orthorhombic WSc2O6 (P212121, no. 19) / r²SCAN / optical dielectric constant calculated with r2SCAN: 4.87
RbIBr2 (R-3m) / r²SCAN / optical dielectric constant calculated with r2SCAN: 3.73
rhombohedral Sn2Ca3Se5 (R-3m, no. 166) / r²SCAN / optical dielectric constant calculated with r2SCAN: 9.11
YAB (YAl3(BO3)4) (R32) / r²SCAN / optical dielectric constant calculated with r2SCAN: 3.08
InGaPS (P-3m1) / r²SCAN / optical dielectric constant calculated with r2SCAN: 7.87
trigonal ZrCu2Cl6 (P-3, no. 147) / r²SCAN / optical dielectric constant calculated with r2SCAN: 4.68
BaB2P4 (C2) / r²SCAN / optical dielectric constant calculated with r2SCAN: 7.68
orthorhombic K2Te3 (dipotassium tritelluride) (Pnma, no. 62) / r²SCAN / optical dielectric constant calculated with r2SCAN: 7.94
Rb2WO4 (Fd-3m) / r²SCAN / optical dielectric constant calculated with r2SCAN: 2.65
sulvanite Cu3VS4 (P-43m) / r²SCAN / optical dielectric constant calculated with r2SCAN: 7.00
trigonal Ga2GeSe2 (P3m1, no. 156) / r²SCAN / optical dielectric constant calculated with r2SCAN: 8.22
Rb2Pb2O3 (I213) / r²SCAN / optical dielectric constant calculated with r2SCAN: 4.50
CsPaO3 (Pm-3m) / r²SCAN / optical dielectric constant calculated with r2SCAN: 4.59
LuInGa2O6 (P-1) / r²SCAN / optical dielectric constant calculated with r2SCAN: 3.77
tetragonal Cd5Se4I2 (P-4m2, no. 115) / r²SCAN / optical dielectric constant calculated with r2SCAN: 5.59
tetragonal ordered Cd0.5Zn0.5S2C2N2 (I-4, no. 82) / r²SCAN / optical dielectric constant calculated with r2SCAN: 3.18